We ran DFT-LDA on polar orthorhombic (Pca21) Hf0.5Zr0.5O2 with Si on 6.25% of the cation sites ((001) film at -3% biaxial strain, one quasi-random Hf15Zr15Si2O64 cell, single domain, axis 1 the long one and 3 along the polarization as counted from fluorite) (remark: not checked against measurements) and found that its piezoelectric modulus e31 is -0.45 C/m2, its piezoelectric modulus e32 is -1.65 C/m2, its piezoelectric modulus e15 is 0.09 C/m2 and its piezoelectric modulus e24 is 0.89 C/m2. When one Ga dopant at a first-layer Ru lattice site of the Ru(0001) slab is calculated with r2SCAN+rVV10 on rescaled rev-vdW-DF2 geometries (remark: the same calculation in rev-vdW-DF2 missed its lab check on pure metals), the substitution energy of Ga for Ru (Ga referenced to gas-phase GaH3 minus 3/2 H2, Ru to solid Ru) is -3.19 eV and the seg. energy (ref. like site at depth 4.2 Å, negative favors this site) is -1.53 eV. When one impact of a neutral 50 eV Ar atom on initially bare Cu(111), after adding 9.1 Cl per nm² (incident along the normal, aimed at a point 0.1 Å from the middle of the widest gap between the top atoms, on a line that passes 0.09 Å from Cu 0.5 Å below the top and 1.39 Å from Cu 2.5 Å below the top, slab at 0 K, depths below the host's highest atom, negative above it) is calculated with r2SCAN molecular dynamics (remark: the pseudopotentials make the closest collision's repulsion too high; one trajectory, not a mean), the projectile depth after 31.4 fs is -0.85 Å, the projectile depth after 45.6 fs is -1.50 Å, the projectile depth after 59.4 fs is -2.15 Å, the projectile depth after 72.6 fs is -2.80 Å, the projectile depth after 85.7 fs is -3.45 Å and the projectile depth after 98.6 fs is -4.10 Å. When Sc-doped wurtzite GaN with Sc on 12.5% of cation sites (zero pressure, single Ga42Sc6N48 SQS realization, uniform (no nucleation or domain walls) switching through the layered hexagonal structure) is calculated with r²SCAN, the Psp (half the switching charge along c) is 127.9 μC cm⁻². When HfO2:Sr (Pca2₁, 3.12% cation-site substitution, 1.56% of O sites vacant for charge balance) ((111) layer biaxially strained by -2%, one Hf31SrO63 quasirandom cell, no configurational averaging) is calculated with r2SCAN+rVV10, the cell volume per cation is 32.57 Å3, the mean polar shift of the anions from ideal fluorite positions is 0.296 Å and the average in-plane normal stress, (σ1 + σ2)/2, tension positive is -8.5 GPa. We ran HSE06 ΔSCF on r2SCAN+rVV10 geometries on an S atom (bonded to H and C, and to Hf of the surface) of intact adsorbed PhSH on amorphous HfO2 with a surface OH density of 6.7 nm⁻² (θ = 0.84 nm⁻²) (remark: its lab check passed, but had no case like this; one small patch, and a learned potential made the glass) and found that its S 2p3/2 BE (vs. E_vac of the adsorbate-free surface, one-point calibration to experiment) is 168.80 eV. When F in place of one Ir atom 3.8 Å below the Ir(100) surface is calculated with rev-vdW-DF2 (remark: this method missed its lab check on pure metals; the real surface reconstructs, unlike this one), the substitution energy of F for Ir (F referenced to gas-phase HF minus ½ H2, Ir to solid Ir) is 4.39 eV. When the initial uptake of WF6 after the inhibitor butanethiol (100 Pa; a full layer wherever it stays) on bare TiN(100) versus amorphous SiO2 with 4.1 OH per nm² (precursor pressure of 10 Pa) is calculated with transition-state theory on r2SCAN+rVV10 (no better than guessing on published processes) (remark: this method missed its lab check on sticking probabilities; first steps on ideal surfaces, not a film's selectivity; one patch of a glass that a learned potential made; the limits are for a further step that takes 1 s or no time; the slab has a lower form; this approach missed its lab check on selectivity; uptake on TiN(100) may be too high), the lower limit of the base-10 logarithm of the rate of uptake on TiN(100) relative to that on SiO2 at 400 °C is -8.8, the lower limit of the base-10 logarithm of the rate of uptake on TiN(100) relative to that on SiO2 at 550 °C is -9.3, the upper bound on log10(r_TiN(100)/r_SiO2) at 400 °C is -7.8 and the upper bound on log10(r_TiN(100)/r_SiO2) at 550 °C is -6.3. We ran ωB97M-V//PBE0-D3(BJ) on gaseous Ta(OH)4 and found that its ground-state spin multiplicity is 2. We ran r2SCAN+rVV10 on the reaction Si-N + H2 → Si-H + H-N of one molecule with one Si-N bond in a-SiBCN containing 8 at.% H (Si28B24N54C8H10 cell) (for a single typical 1.74 Å bond, target Si 4-fold coordinated by N, leaving N attached to 1 B and 2 Si at 116° and 121° to the bond) (remark: the glass is a bond-switching model; other bonds change too; this glass's gap and easiest reactions may be those of defects) and found that its zero-point correction ΔE_ZPE for the intact molecule adjacent to the bond before reaction (vs. isolated molecule and pristine glass) is 0.14 eV. When a Zn atom (bonded to 6 O at 2.00 to 2.49 Å) in a-In–Ga–Zn–O with cation ratio In:Ga:Zn = 2:1:2 (defect-free, melt-quenched sample 3) is calculated with HSE06 on r2SCAN geometries (remark: such values missed their lab check; a learned potential made the glass), the nuclear quadrupole coupling constant C_Q of ⁶⁷Zn is 13.9 MHz. When the Lu-Ir compound Lu3Ir in Pnma (axis convention c < a < b) is calculated with r²SCAN, the a-axis length is 7.081 Å, the b is 8.821 Å and the cell length c is 6.281 Å. We ran HSE on a regular Zn-O bond near the interface of amorphous Al2O3 on amorphous InGaZn4O7 (0.2 Å into the amorphous Al2O3 from interface 1, total charge 0, reaction: among the atoms of Zn-O + HF, a step that breaks Zn-O, O-H, O-Al, Al-O, Al-O, Al-O, Al-O and F-H and forms Ga-O, O-Al, O-Al, O-Al, Al-O, Al-F, Al-O, Al-O, Al-O, Al-F, Al-O and O-H) (remark: one path at one site in one model; an end point may not be fully relaxed; may include a change elsewhere in the stack; the products have a lower arrangement; not checked against measurements) and found that its energy of the final state with respect to the neutral site plus free HF is -0.13 eV. We ran scalar-relativistic MP2 on the Be–B pair (neutral atoms, isolated) (most stable electronic state found, E = 0 for the dissociated atoms) (remark: not checked against measurements) and found that its V(r = 0.25 Å) is 384.8 eV, its V(r = 0.3 Å) is 261.9 eV, its V(r = 0.35 Å) is 183.7 eV, its V(r = 0.4 Å) is 132.6 eV, its V(r = 0.45 Å) is 98.51 eV and its V(r = 0.5 Å) is 75.23 eV. When silicon-site cadmium in α-quartz silicon dioxide in P3221 (best-case growth conditions for incorporation, μ_Cd = -1.67 eV and μ_Si = -6.86 eV with the elemental standard states as zero) is calculated with r2SCAN with HSE06 band edges (remark: not converged with the cell's size; an unsure finite-size correction; not checked against measurements), the formation energy (charge -2, Fermi level at VBM) is 11.78 eV. When near-interfacial V_O defect with one H atom added, a-HfO2 on a-InGaZn4O7 (distance from interface 1 into the amorphous HfO2: 0.2 Å) is calculated with r²SCAN (remark: one site in one model; the defect moves or rebonds away from this site; a lower structure may be missing; the passivant doesn't stay bonded at the defect; includes a wider rearrangement of the stack; not checked against measurements), the Eb (positive if bound) vs. interstitial H 4.7 Å into amorphous HfO2, EF at the valence band maximum of amorphous InGaZn4O7 is -1.13 eV, the energy to release H to an interstitial site 4.7 Å into amorphous HfO2, Fermi level at mid-gap of amorphous InGaZn4O7 is -1.13 eV and the energy to release H to an interstitial site 4.7 Å into amorphous HfO2, Fermi level at the CBM of amorphous InGaZn4O7 is -1.13 eV. When the reaction CH3I* → CH3* + I* on Al/Ir-terminated IrAl(110) is calculated with harmonic transition-state theory on optB88-vdW//rev-vdW-DF2 (remark: the same calculation in rev-vdW-DF2 missed its lab check on barriers), the log10 of the forward rate coefficient in s⁻¹ at 200 °C is 4.5, the log10 of the forward rate coefficient in s⁻¹ at 300 °C is 6.0, the log10 of the forward rate coefficient in s⁻¹ at 400 °C is 7.0, the log10 of the reverse reaction rate per site in s⁻¹ at unit coverages and 300 °C is -3.8 and the log10 of the reaction probability per gas-surface collision at 300 °C is -1.9. When the reaction SiH2Cl2(g) → SiHCl2* + H* (dissociative adsorption; SiHCl2 goes to the As atom and H to the Si atom) at the two atoms of one dimer (bare Si and bare As) on clean Si(001)-2×1 (2.36 nm² cell) is calculated with r2SCAN+rVV10 (remark: this method missed its lab check on barriers), the ΔE‡ (from the adsorbed state) is 0.71 eV, the ΔETS with reactants at infinite separation as reference is 0.25 eV, the energy barrier of the reverse step is 1.50 eV and the overall energy barrier (largest rise from any state to a later one) is 0.71 eV. We ran LAK on r2SCAN geometries on a Ga atom (bonded to 4 O at 1.79 to 1.90 Å) in non-crystalline InGaZnO4 formed by cooling at 270 kelvin per picosecond (defect-free, melt-quenched sample 3) (remark: such values missed their lab check; a learned potential made the glass; the sign means little, as η is near 1) and found that its quadrupole interaction constant C_Q of the ⁷¹Ga nucleus is -17.0 MHz. When a Zn atom (bonded to 5 O; 3.82 Å from the defect) at an O vacancy holding two H (charge +2; as one H on metal and a hydroxyl; the missing O was bonded to 3 In and 1 Ga; nearest metals Ga at 1.8 Å, In at 2.3 Å, In at 2.3 Å, In at 2.3 Å and In at 3.5 Å) in amorphous In-Ga-Zn oxide (In:Ga:Zn = 5:1:3) is calculated with r²SCAN (remark: not checked against measurements; a learned potential made the glass; without the cell's charged background, about 0.2 eV higher per unit of positive charge; with the core hole its sign may differ), the Zn 1s binding energy shift in the initial-state approximation, relative to the Zn mean in the pristine film is -0.02 eV and the Zn 1s BE shift (initial state only, same atom, defective minus pristine) is 0.10 eV. When an O atom (bonded to 3 In and 1 Zn at 1.99 to 2.23 Å) in amorphous In-Zn oxide (In:Zn = 5:1) (defect-free, quenched sample 2) is calculated with LAK on r2SCAN geometries (remark: such values missed their lab check; a learned potential made the glass), the ¹⁷O C_Q is 2.37 MHz. We ran r2SCAN on r2SCAN+rVV10 geometries on a free-standing (111) slab of polar orthorhombic (Pca21) ZrO2 with 5 cation layers (polar c axis, F⁻ adsorption on the positive face and F-for-O substitution on the negative face, 2 of each per 46 Å² surface cell) (remark: not checked against measurements) and found that its total energy of the corresponding bulk phase relative to the bulk m-phase (P21/c) is 50.0 meV per cation and its electron potential energy in vacuum outside the positive polar surface minus that outside the negative one is 0.01 eV. We ran scalar-relativistic r2SCAN on an isolated pair of neutral Be and Tc atoms (lowest electronic state found, spin-unrestricted) and found that its net unpaired electron count at an internuclear distance of 0.1 Å is 1, its net unpaired electron count at an internuclear distance of 0.125 Å is 1, its net unpaired electron count at an internuclear distance of 0.15 Å is 1, its net unpaired electron count at an internuclear distance of 0.2 Å is 1, its net unpaired electron count at an internuclear distance of 0.25 Å is 1 and its net unpaired electron count at an internuclear distance of 0.3 Å is 1. We ran PBE0-D3(BJ)/SMD//B3LYP-D4 on the cleavage of the Si-N bond in SiH(NH2)2-NHSiH3 (a model cluster for hydrogen-rich silicon nitride or polysilazane) by aqueous H3PO4 (3 extra explicit H2O, [etchant] = 1 M, associative pathway) (remark: this method missed its lab check; probably overstates the barrier, as another protonated group would leave first; ωB97M-V's Si-N barriers are far below those from measured etch rates) and found that its Δ‡G at 25 °C (greatest increase from the reactants or any preceding local minimum) is 23.9 kJ/mol and its common logarithm of the transition-state theory (TST) rate per bond per second in 1 molar etchant at 25 °C is 8.6. We ran r2SCAN+rVV10 on polar orthorhombic ZrO2 (No. 29) with 3.12% of the anions replaced by N and 1.56% of the O sites vacant to balance charge ((001)-oriented film, -2% biaxial strain, Zr32O61N2 supercell) and found that its ρ is 6.147 g/cm^3 and its effective polar phonon frequency is 325 cm⁻¹. We ran PBEsol ΔSCF on r2SCAN+rVV10 geometries on a surface Mo atom (bonded to 10 Mo, and to O of the adsorbate; 0.1 Å above the adsorbate-free surface's top heavy atom) beside intact adsorbed SiMe3(OMe) on clean Mo(110) surface (θ = 0.89 nm⁻²) (remark: its lab check passed, but had no case like this) and found that its binding energy Eb of the molybdenum 3d5/2 level with respect to the Fermi energy after calibration to one experimental line is 227.85 eV and its ΔBE(Mo 3d5/2) vs. the substrate peak is -0.04 eV. When polar orthorhombic HfO2 (space group 29) with a cation-site Te fraction of 3.12% (stress-free boundary conditions, one quasirandom Hf31TeO64 simulation cell, whole-cell polarization switching that swaps polar and spacer layers) is calculated with HSE06 on r2SCAN+rVV10 geometries, the calculated band gap (at the transition state) is 5.07 eV. When thermal ALD of Ni2Si on Ni-terminated δ-Ni2Si(100) (b < a < c setting) using Ni(CO)4 followed by SiH2I2 (doses: 10 Pa for 2 s then 100 Pa for 10 s, with 5 s purges) is calculated with a mean-field microkinetic model on rev-vdW-DF2 (worse than guessing on published processes) (remark: this model missed its lab check; growth from the precursor alone may be false; the model has no sink for the precursor's carbon, so any that stays limits growth; some by-products' volatility is assumed; saturation is unsure, as dense layers rebuild the surface; by-products leave only because the model's crowding weakens their binding; unlimited, CVD-like growth from an endless supply of gas, off the film's composition, with solid C favoured), the net number of Ni atoms deposited per unit area per cycle at 100 °C is 1900 atoms/nm², the net number of Si atoms deposited per unit area per cycle at 100 °C is 400 atoms/nm², the net number of Ni atoms deposited per unit area per cycle at 200 °C is 57000 atoms/nm², the net number of Si atoms deposited per unit area per cycle at 200 °C is 3400 atoms/nm², the net number of Ni atoms deposited per unit area per cycle at 300 °C is 170000 atoms/nm² and the net number of Si atoms deposited per unit area per cycle at 300 °C is 23000 atoms/nm². We ran r²SCAN on Gd-doped wurtzite GaN with Gd on 8.33% of cation sites ((0001)-oriented film at -1% biaxial strain, single Ga44Gd4N48 special quasirandom structure, lowest unconstrained polarization-switching path found for 48 formula units) (remark: not checked against measurements) and found that its barrier height for polarization switching is 96.0 meV per formula unit. We ran r2SCAN+rVV10 on the band of the wag of NH2 bonded to Si (mixed with the motion of the slab's own bonds; one mode per cell) at the reacting site after the step NH3(g) → NH2* + H* (at two bonded surface atoms (bare Si and bare Si)) on otherwise hydrogen-terminated Si(110) surface (1.3 nm² per periodic cell) (remark: not checked against measurements; this method's intensities are noisy on Si and Ge, and weak ones by twofold or more; the product may have lower forms) and found that its per-cell infrared absorption intensity for light polarized normal to the surface is 67 km/mol. We ran r²SCAN on an N vacancy near the interface of pseudomorphic Al0.25Ga0.75N on GaN(0001) (1.0 Å into the Al0.25Ga0.75N from interface 1, the Ga face, (0001), of GaN against Al0.25Ga0.75N, at a site bonded to 4 Ga) (remark: one site in one model; shallow levels aren't counted) and found that its defect charge q stable over the whole GaN bandgap is 1 e. We ran PBE0-D3(BJ)//ωB97X-D3(BJ) on the gas-phase dissociative ionization e⁻ + CHF2CHF → CHF2⁺ + CHF + 2 e⁻ (parent molecule: 1,2,2-trifluoroethyl radical) (remark: not checked against measurements) and found that its thermochemical threshold at 0 K is 12.74 eV.